Simulation summary

| crystal | symmetry | system | functional | result |
|---|---|---|---|---|
| tetragonal GaIr2Ti | I4/mmm | - | PBEsol | density of states within about 0.4 eV of the Fermi energy 0.278 states/eV per atom |
| Sn2Ge5C | Pm | - | vdW-DF2 | density of states within about 0.4 eV of the Fermi energy 0.178 states/eV per atom |
| tetragonal Zr3Hf4C2N5 | I4mm | - | r²SCAN+D3(BJ)-ATM | density of states within about 0.4 eV of the Fermi energy 0.262 states/eV per atom |
| orthorhombic ordered Ta0.8125Nb0.1875 | Amm2 | - | HSEsol | density of states within about 0.4 eV of the Fermi energy 1.093 states/eV per atom |
| rhombohedral Ni9LaMg2 | R-3m | neutral Ni vacancy defect (VNi) (site 1 of 3), 36 atoms/cell | HSE06 | density of states within about 0.4 eV of the Fermi energy 0.277 states/eV per atom; spin polarization near the Fermi level -5.00 %; total spin magnetic moment of the cell 10.88 μB; highest spin magnetic moment among all atomic sites 0.769 μB |
| monoclinic Zr2Hf3C3N2 | Cm | H atom occupying a C lattice site (HC) (site 1 of 3), 1 out of 9 | HSE06 | density of states within about 0.4 eV of the Fermi energy 0.181 states/eV per atom |
| cubic Al12Ni | Im-3 | - | LDA | density of states within about 0.4 eV of the Fermi energy 0.391 states/eV per atom |
| rhombohedral Cu2NiBa | R3m | neutral Ni vacancy defect (VNi), 32 atoms/cell | SOGGA | density of states within about 0.4 eV of the Fermi energy 0.598 states/eV per atom |
| monoclinic IrBaO3 | C2/m | Pb atom occupying an Ir lattice site (PbIr) (site 4 of 4), 1 out of 6 | r2SCAN | density of states within about 0.4 eV of the Fermi energy 0.358 states/eV per atom; spin polarization near the Fermi level -27.23 %; total spin magnetic moment of the cell 2.922 μB; highest spin magnetic moment among all atomic sites 0.704 μB |
| hexagonal AlNbZrC | P6_3mc | - | HSE06 | density of states within about 0.4 eV of the Fermi energy 0.267 states/eV per atom |
| TiV2NiSi2 | R-3m | neutral Ti vacancy, 24-atom cell | SG4 | density of states within about 0.4 eV of the Fermi energy 1.216 states/eV per atom |
| monoclinic Mo2ZrB4 | C2/m | - | HSE06 | density of states within about 0.4 eV of the Fermi energy 0.273 states/eV per atom |
| rhombohedral Zr2NaAsTe2 | R-3m | neutral native Te interstitial (Te_i), 24 atoms/cell | r2SCAN | density of states within about 0.4 eV of the Fermi energy 0.270 states/eV per atom |
| cubic SnTi3 | Pm-3m | Lu atom occupying a Sn lattice site (LuSn), 1 out of 8 | r2SCAN | density of states within about 0.4 eV of the Fermi energy 1.307 states/eV per atom |
| tetragonal Zn4Cu3Ag | P4/mmm | Au atom occupying a Cu lattice site (AuCu) (site 3 of 3), 1 out of 12 | HSE06 | density of states within about 0.4 eV of the Fermi energy 0.208 states/eV per atom |
| hexagonal Mo3NbC2N2 | P-6m2 | neutral Nb-on-Mo antisite (NbMo) (next to 3 C and 3 N), 32 atoms/cell | PBEsol | density of states within about 0.4 eV of the Fermi energy 0.266 states/eV per atom |
| tetragonal NiSe2 | I4_1/amd | Fe atom occupying a Ni lattice site (FeNi), 1 out of 8 | PBEsol | density of states within about 0.4 eV of the Fermi energy 0.548 states/eV per atom; spin polarization near the Fermi level -12.20 %; total spin magnetic moment of the cell 0.996 μB; highest spin magnetic moment among all atomic sites 1.161 μB |
| tetragonal Pd3Ti5 | P4/mmm | - | PBEsol | density of states within about 0.4 eV of the Fermi energy 0.923 states/eV per atom |
| CaPtPdGa2 | I-4m2 | - | optB86b-vdW | density of states within about 0.4 eV of the Fermi energy 0.491 states/eV per atom |
| triclinic BiZn2Au10 | P-1 | - | r2SCAN | density of states within about 0.4 eV of the Fermi energy 0.320 states/eV per atom |
| trigonal Co2HfP2 | P-3m1 | - | HSE06 | density of states within about 0.4 eV of the Fermi energy 0.477 states/eV per atom |
| monoclinic V5Se8 | C2/m | neutral Se-on-vanadium antisite (Se_V) (site 1 of 3), 26 atoms/cell | PBEsol | density of states within about 0.4 eV of the Fermi energy 0.677 states/eV per atom; spin polarization near the Fermi level 13.98 %; total spin magnetic moment of the cell 3.095 μB; highest spin magnetic moment among all atomic sites 1.403 μB |
| hexagonal Fr3As | P6_3/mmc | neutral O in an interstitial position (O_i), 24 atoms/cell | HISS | density of states within about 0.4 eV of the Fermi energy 0.920 states/eV per atom |
| monoclinic SnRu5Sc6 | C2/m | La atom occupying a Sc lattice site (LaSc) (9-fold site), 1 out of 12 | r2SCAN | density of states within about 0.4 eV of the Fermi energy 0.422 states/eV per atom |
| MnFe3Ni4 | P2/m | neutral Mn-on-Ni antisite (next to 8 Fe and 4 Ni), 32-atom cell | r²SCAN+rVV10 | density of states within about 0.4 eV of the Fermi energy 0.620 states/eV per atom; spin polarization near the Fermi level -53.17 %; total spin magnetic moment of the cell 63.39 μB; highest spin magnetic moment among all atomic sites 3.611 μB |
| cubic Rh7W | Fm-3m | neutral B in an interstitial position (B_i), 32 atoms/cell | BLYP | density of states within about 0.4 eV of the Fermi energy 1.088 states/eV per atom |
| trigonal TiSi2 | P3_212 | Cd atom occupying a Ti lattice site (CdTi), 1 out of 9 | PBEsol | density of states within about 0.4 eV of the Fermi energy 0.381 states/eV per atom |
| orthorhombic ordered Mg2.5Zn0.5Ag | Pbam | Cu atom occupying a Zn lattice site (CuZn), 1 out of 4 | PBEsol | density of states within about 0.4 eV of the Fermi energy 0.298 states/eV per atom |
| tetragonal Fe2LaKO6 | P4/mmm | neutral K-on-La antisite (KLa), 40 atoms/cell | r²SCAN+rVV10 | density of states within about 0.4 eV of the Fermi energy 0.183 states/eV per atom; spin polarization near the Fermi level 7.66 %; highest spin magnetic moment among all atomic sites 3.157 μB |
| orthorhombic Cu3Au13 | Amm2 | Pt atom occupying an Au lattice site (PtAu) (site 4 of 7), 1 out of 26 | r2SCAN | density of states within about 0.4 eV of the Fermi energy 0.270 states/eV per atom |
| trigonal Pt3SnSe8 | P-3m1 | As atom occupying a Se lattice site (AsSe) (site 1 of 4), 1 out of 32 | optB88-vdW | density of states within about 0.4 eV of the Fermi energy 0.173 states/eV per atom |
| FeCo5Pt6 | P4/mmm | Mn substituting for Co (site 2 of 3), 20% Mn | PBEsol | density of states within about 0.4 eV of the Fermi energy 1.119 states/eV per atom; spin polarization near the Fermi level -42.91 %; total spin magnetic moment of the cell 16.02 μB; highest spin magnetic moment among all atomic sites 3.565 μB |